Computed values

When Ni3Co4Al (P4/mmm) is calculated with MACE-MPA-0 (machine-learned potential) (remark: without LO-TO splitting), the highest zone-center phonon frequency is 313 cm-1.